Computed values

crystal; space group; case; functional; remark; result
Hf3Pd3Zn2; P63/mcm; lithium dopant on a palladium site, on 1 of 12 sublattice sites; r²SCAN+rVV10+SOC; -; density of states within about 0.4 eV of the Fermi level 0.585 states/eV per atom
CoNi7; Fm-3m; -; PBEsol; -; "density of states within about 0.4 eV of the Fermi level 1.388 states/eV per atom; spin polarisation near the Fermi level -72.91 %; largest spin moment on one atom 1.790 μB"
Mg4Ce2PtCu; Amm2; -; PBEsol+SOC; -; "density of states within about 0.4 eV of the Fermi level 2.384 states/eV per atom; largest spin moment on one atom 0.659 μB; largest orbital moment on one atom, in size 0.799 μB"
Ti4O5; I4/m; cadmium dopant on a titanium site, 6.25% Cd-doped; r2SCAN; -; density of states within about 0.4 eV of the Fermi level 0.390 states/eV per atom
Sn2GeSi; Pm; Al substituting for Sn (site 4 of 6), 1 in 12; r2SCAN; -; density of states within about 0.4 eV of the Fermi level 0.132 states/eV per atom
Ta24MoW11; Cm; -; HSE06; -; density of states within about 0.4 eV of the Fermi level 0.795 states/eV per atom
Ni5ZnP; P4/mmm; carbon dopant on a phosphorus site, on 1 of 4 sublattice sites; PBEsol; -; density of states within about 0.4 eV of the Fermi level 0.999 states/eV per atom
Sr5Al5Sn; P-6m2; lead dopant on an aluminum site (3-fold site), on 1 of 20 sublattice sites; r²SCAN+SOC; -; density of states within about 0.4 eV of the Fermi level 0.322 states/eV per atom
Fe3Pd13; Amm2; neutral palladium-site vacancy (site 4 of 7), supercell of 32 atoms; r2SCAN; -; "density of states within about 0.4 eV of the Fermi level 0.730 states/eV per atom; spin polarisation near the Fermi level -48.19 %; net spin moment of the cell 28.61 μB; largest spin moment on one atom 3.604 μB"
YFeB; P4/nmm; -; r2SCAN; -; "density of states within about 0.4 eV of the Fermi level 0.721 states/eV per atom; spin polarisation near the Fermi level -35.53 %; largest spin moment on one atom 1.278 μB"
CuCoAs; P4/nmm; tin dopant on an arsenic site, on 1 of 8 sublattice sites; PBEsol; -; "density of states within about 0.4 eV of the Fermi level 0.647 states/eV per atom; largest spin moment on one atom 0.000 μB"
MgPtAu6; C2/m; -; r2SCAN; -; density of states within about 0.4 eV of the Fermi level 0.313 states/eV per atom
Ba3Cu2Si4; C2/m; neutral silicon-site vacancy (next to 2 Cu and 1 Si), supercell of 27 atoms; r2SCAN; -; density of states within about 0.4 eV of the Fermi level 0.483 states/eV per atom
SrPt4Ge12; Im-3; silicon dopant on a germanium site, 8.33% Si-doped; HSE06; -; density of states within about 0.4 eV of the Fermi level 0.382 states/eV per atom
Zr6MnSn2; P-62m; neutral zirconium-on-tin antisite, supercell of 27 atoms; LDA; -; density of states within about 0.4 eV of the Fermi level 1.102 states/eV per atom
Rh3CoNi3Al7; P1; neutral nickel-site vacancy (next to 8 Al, 2 Co and 4 Rh), supercell of 28 atoms; PBEsol; -; density of states within about 0.4 eV of the Fermi level 0.456 states/eV per atom
Sr2Rh3Pt; R-3m; neutral strontium-site vacancy, supercell of 24 atoms; OFR2; -; density of states within about 0.4 eV of the Fermi level 1.133 states/eV per atom
PtCu2; I41/amd; -; PBEsol; -; density of states within about 0.4 eV of the Fermi level 0.534 states/eV per atom
YAg7Al5; C2; -; MS0; -; density of states within about 0.4 eV of the Fermi level 0.284 states/eV per atom
Au; C2/m; -; r²SCAN+D3(BJ)-ATM; doubtful; density of states within about 0.4 eV of the Fermi level 0.237 states/eV per atom
Ba2Pd6BSb; C2/m; neutral interstitial boron, supercell of 30 atoms; HSE12s; doubtful: the average over energy may be far from the value at the Fermi level itself, and can even change the other way; density of states within about 0.4 eV of the Fermi level 0.369 states/eV per atom
Ba2RuIrGa6; Fm-3m; nickel dopant on a ruthenium site, on 1 of 4 sublattice sites; LDA; -; density of states within about 0.4 eV of the Fermi level 0.396 states/eV per atom
MgPt7; Fm-3m; copper dopant on a platinum site (next to 12 Pt), on 1 of 28 sublattice sites; LDA; -; density of states within about 0.4 eV of the Fermi level 1.010 states/eV per atom
In5N2PAs2; Imm2; -; HSE06; -; density of states within about 0.4 eV of the Fermi level 0.021 states/eV per atom
CoNi2Cu5; Pm; -; PBEsol; -; "density of states within about 0.4 eV of the Fermi level 0.829 states/eV per atom; spin polarisation near the Fermi level -45.81 %; largest spin moment on one atom 1.630 μB"
MgLa2Al; P4/mmm; neutral magnesium-on-aluminum antisite, supercell of 32 atoms; LDA; -; density of states within about 0.4 eV of the Fermi level 0.851 states/eV per atom
SrPd4Bi2; I4/mcm; neutral palladium-on-bismuth antisite, supercell of 28 atoms; PBEsol; -; density of states within about 0.4 eV of the Fermi level 0.516 states/eV per atom
Mg4ZrNb3N8; R-3m; -; HSE06; -; density of states within about 0.4 eV of the Fermi level 0.212 states/eV per atom
NpCo2Si2; I4/mmm; aluminum dopant on a cobalt site, 25% Al-doped; r2SCAN; not the ground state; "density of states within about 0.4 eV of the Fermi level 0.745 states/eV per atom; spin polarisation near the Fermi level 34.12 %; net spin moment of the cell 8.362 μB; largest spin moment on one atom 3.618 μB"
NiB; Cmcm; oxygen dopant on a boron site, on 1 of 12 sublattice sites; PBEsol; -; density of states within about 0.4 eV of the Fermi level 0.384 states/eV per atom
RuB2; Pmmn; Nb substituting for Ru, 1 in 8; optB88-vdW; -; density of states within about 0.4 eV of the Fermi level 0.215 states/eV per atom
Ta4Pt; I4/m; neutral Ta-on-Pt antisite, 25-atom cell; rVV10; -; density of states within about 0.4 eV of the Fermi level 0.785 states/eV per atom